We ran r²SCAN on a Ga atom (neighbours O at 1.83, 1.96, 2.05 and 2.07 Å; H at 1.68 Å; nearest metal Ga at 2.94 Å; 1.68 Å from the defect) at an O vacancy holding two H (charge 0; as two H on metals; the missing O was bonded to 1 In and 2 Ga; nearest metals Ga at 2.0 Å, Ga at 2.2 Å, In at 2.3 Å, Ga at 2.8 Å and Ga at 3.5 Å) in amorphous In-Ga oxide (In:Ga = 1:2) (remark: not checked against measurements; a learned potential made the glass; with the core hole its sign may differ) and found that its initial-state Ga 1s binding energy relative to the average for gallium in the defect-free film is 0.12 eV and its initial-state ΔBE(Ga 1s) vs. the same atom without the defect is 0.10 eV.

When the reaction BHOC(CH3)(CHC(CH3)(O))* → acac* + BH* on Rh(100) (acac: acetylacetonate) is calculated with RPBE//rev-vdW-DF2 (remark: not checked against measurements; a bond is so stretched that an adsorbate may be little more than its pieces), the energy of reaction with all species adsorbed separately is -0.39 eV.

When an O atom (bonded to 1 In and 2 Ga; 2.66 Å from the defect) at interstitial H (charge -1; as H on metal; nearest metals Ga at 1.5 Å, In at 2.2 Å, Ga at 2.7 Å, Ga at 3.1 Å and Ga at 3.2 Å) in amorphous In-Ga-O with In:Ga = 1:5 is calculated with r²SCAN (remark: not checked against measurements; a learned potential made the glass; usually not the lowest form at this charge; without the cell's charged background, about 0.2 eV higher per unit of positive charge; with the core hole its sign may differ), the initial-state O 1s binding energy relative to the average for oxygen in the defect-free film is -0.69 eV and the initial-state ΔBE(O 1s) vs. the same atom without the defect is -0.12 eV.

We ran ωB97X-D3(BJ) on the product complex of the gas-phase protolysis RuCp2 + CH3C(O)OH → Ru(CH3C(O)O)Cp + CpH (singlet) and found that its ΔS(298 K, 1 bar) relative to separated reactants is -153.7 J/(mol K) and its net Hirshfeld charge on the first reactant moiety is 0.24 e.

We ran r²SCAN on the Si–Bi complex (Siᵢ–Bi_Si) in diamond cubic Si in No. 227 (net spin 1 μB at charge 0 and 0 μB at charge -1) (remark: it has rearranged away from the named sites; such energies were too low in their lab check) and found that its vertical emission energy for radiative capture of an electron by the defect in charge state 0 is 0.09 eV, its optical ionization energy (vertical) for electron detrapping from charge -1 is 0.15 eV, its vertical optical emission energy, defect to valence band, charge -1 before capture is 0.63 eV and its vertical photoionisation energy for hole release from charge state 0 is 0.69 eV.

When the elementary step AlH(CH₃)₂* → Al(CH₃)₂* + H* on CoAl(110) (Al/Co termination, CH₃ precoverage 6.6 nm⁻²) (0.91 nm² cell) is calculated with rev-vdW-DF2, the dTS(Al-H), breaking bond is 2.29 Å, the ν_imag of the transition state (magnitude, slab frozen) is 399 cm⁻¹, the Bader charge on the adsorbate in the transition state (net) is 0.11 e and the ZPE correction to Ea,fwd is -0.02 eV.

We ran r²SCAN on Mo diffusion along the coincidence interface of Ru(0001) with Ta-terminated WC-type TaN(0001) (matched at 16:13 surface cells, rotated by 13.9°, TaN strained by 2.2% and 2.2%) (remark: this method missed its lab check; an idealized interface; metastable, as the host can rebuild around the defect) and found that its [21̄1̄0] diffusion activation energy, migration plus any defect formation is 4.16 eV, its [011̄0] diffusion activation energy, migration plus any defect formation is 4.16 eV, its activation energy in the easiest direction minus the bulk value is -1.10 eV and its activation enthalpy of s·δ·Dgb relative to volume diffusion, lowest-energy direction is -1.22 eV.

We ran r²SCAN on SiO2 in P41212 (α-cristobalite structure, in tension along [110], other stresses relaxed) (remark: the structure may change to another form before the highest stress; past the first instability in r2SCAN) and found that its volume strain εV in tension at ε = 22.5% is 21.9 %, its volume strain εV in tension at ε = 25% is 22.3 %, its volume strain εV in tension at ε = 27.5% is 22.9 %, its volume strain εV in tension at ε = 30% is 23.4 %, its volume strain εV in tension at ε = 32.5% is 24.1 % and its volume strain εV in tension at ε = 35% is 24.9 %.

When an ordered monolayer of the thiol C12H23F3S (R-SH → RS* + H*, R = 12,12,12-trifluorododecyl, H* on a surface anion) on bare AlN(10-10) (3.24 molecules per nm², 1 per cell) is calculated with rev-vdW-DF2 (remark: this kind of calculation missed its lab check; such changes were mostly too negative), the work function change upon coating (vacuum level shift, no band bending) is -0.02 eV.

When the reaction Si-N + HBr → Si-Br + H-N of one molecule with one Si-N bond in glassy Si₄O₅N₂ (lowest found in a search over such bonds) is calculated with rev-vdW-DF2 on r2SCAN+rVV10 geometries (remark: the same calculation in r2SCAN+rVV10 missed its lab check on reaction energies; a learned potential made the glass), the ΔEr with respect to the isolated gas molecule and the empty glass host (exothermic if < 0) is -1.46 eV.

We ran LAK on r2SCAN geometries on an O atom (bonded to 3 In; to 3 In and 1 Ga without the defect; 3.03 Å from the defect) at an O vacancy with one H 3.2 Å away (charge -1; as H on metal; the missing O was bonded to 2 In, 1 Ga and 1 Zn; the metals nearest to the vacant site are Ga at 1.5 Å, In at 1.9 Å, In at 2.1 Å, Ga at 3.7 Å and In at 3.8 Å) in amorphous InGaZnO_x (In/Ga/Zn molar ratio 4/1/1) (remark: such values missed their lab check; a learned potential made the glass; it may ionize in a larger cell; metals trap two of the electrons, and in HSE06 such forms are almost never as stable as charge +1; includes a lasting rearrangement of the glass) and found that its C_Q (e²qQ/h) of ¹⁷O is -4.98 MHz.

We ran HSE06 on r2SCAN geometries on a Zn atom (bonded to 4 O; 3.56 Å from the defect) at an O vacancy holding one H (charge +1; as H on metal; the missing O was bonded to 4 Zn; nearest metals Zn at 1.9 Å, Zn at 2.0 Å, Zn at 2.2 Å, Zn at 2.3 Å and Zn at 2.7 Å) in amorphous In-Zn-O with In:Zn = 1:5 (remark: such values missed their lab check; a learned potential made the glass) and found that its ⁶⁷Zn NMR quadrupolar coupling parameter C_Q is 17.3 MHz.